Computed values

BaSrFe2O6 (barium strontium iron oxide) (space group P4/mmm); r2SCAN+U; size of the Sr NMR quadrupolar coupling CQ 2.91 MHz; position of the highest-frequency peak in the strontium NQR spectrum 0.484 MHz; main component Vzz of the EFG tensor at Fe 0.05 ×10²¹ V/m²; EFG asymmetry parameter η at the Fe site 0.00
La8Co2Ru intermetallic (space group C2/m); r2SCAN; size of the Ru NMR quadrupolar coupling CQ 41.8 MHz; position of the highest-frequency peak in the ruthenium NQR spectrum 11.4 MHz
ScRuPdAl intermetallic (space group Pmmm); r2SCAN; size of the Ru NMR quadrupolar coupling CQ 84.4 MHz; position of the highest-frequency peak in the ruthenium NQR spectrum 25.0 MHz; main component Vzz of the EFG tensor at Pd 6.62 ×10²¹ V/m²; EFG asymmetry parameter η at the Pd site 0.88; size of the Pd NMR quadrupolar coupling CQ 106 MHz; position of the highest-frequency peak in the palladium NQR spectrum 28.5 MHz
C10H28ClN5O11S (space group C2); r2SCAN+rVV10; size of the Cl NMR quadrupolar coupling CQ 4.60 MHz; position of the highest-frequency peak in the chlorine NQR spectrum 2.31 MHz